{"formula": "(101) tetragonal silver indium sulfide surface", "xc": "r2SCAN meta-GGA", "surface energy [J/m²]": 0.43}
{"formula": "NbRh", "sg": "P2/m", "case": "(100) surface", "xc": "r2SCAN meta-GGA", "surface energy [J/m²]": 2.39}
{"formula": "(0001) Nd2SiI2 surface", "sg": "R-3m", "xc": "r2SCAN+rVV10", "surface energy [J/m²]": 0.11}
{"formula": "(001) Y4SiC2 surface", "sg": "Cmcm", "xc": "r2SCAN+rVV10", "surface energy [J/m²]": 1.27}
{"formula": "ThHg3", "sg": "P63/mmc", "case": "(30-31) surface", "xc": "r2SCAN meta-GGA", "surface energy [J/m²]": 0.85}
{"formula": "(100) MoRh16Pt7 surface", "sg": "Cm", "xc": "r2SCAN meta-GGA", "surface energy [J/m²]": 2.47}
{"formula": "CaNbO3", "sg": "Pnma", "case": "(100) surface", "xc": "DFT (PBEsol)", "surface energy [J/m²]": 1.38}
{"formula": "Ag2MgSiSe4", "sg": "Pc", "case": "(010) surface", "xc": "r2SCAN meta-GGA", "surface energy [J/m²]": 0.26}